Simulation summary

According to r2SCAN meta-GGA, MgZnGe [P63/mmc] has an E_form of -0.07 eV/atom. At the r2SCAN meta-GGA level, Sr3AlO4F [I4/mcm, #140] shows an E_form of -3.39 eV/atom. At the DFT (PBEsol) level, GaAl4P2As3 [R3m, #160] shows an E_form of -0.46 eV/atom. At the RPA@r²SCAN level, AlNbCN [P-6m2] shows an E_form of -0.65 eV/atom. At the DFT (PBEsol) level, La5Zn2Sn [I4/mcm, #140] shows an E_form of -0.36 eV/atom. According to TM, Li2AgTaSeS3 [P1, #1] (remark: doubtful: it includes the strain energy of another functional's geometry) has an E_form of -0.69 eV/atom. At the HSE06 hybrid DFT level, Ru2CoPt4Al [P4/mmm, #123] (remark: not the ground state; doubtful) shows an E_form of -0.39 eV/atom. According to HSE06 hybrid DFT, Ir2CoRuSi2 [P3m1] (remark: doubtful: it includes the strain energy of another functional's geometry) has an E_form of -0.42 eV/atom. At the DFT (PBEsol) level, Cs2LiMnI6 [P-3m1, #164] shows an E_form of -1.21 eV/atom. According to r2SCAN meta-GGA, KRhBr6 [R-3] has an E_form of -0.80 eV/atom. According to MACE-MPA-0+D3(BJ) (machine-learned potential), Ga6As5Sb [Pm, #6] has an E_form of -0.27 eV/atom. According to N12, Ba5Ga5Ge [P-6m2] has an E_form of -0.44 eV/atom. According to PET-OMat-S (machine-learned potential), Y3Cu4As4 [Immm, #71] has an E_form of -0.74 eV/atom. According to DFT (PBEsol), Hg2Be2S3Te [P4mm] has an E_form of -0.22 eV/atom. At the r2SCAN meta-GGA level, La5V2O12 [C2/m, #12] (spins ferromagnetic) shows an E_form of -3.47 eV/atom. According to SOGGA, VMoNi14 [Imm2, #44] (remark: doubtful: it includes the strain energy of another functional's geometry) has an E_form of -0.06 eV/atom.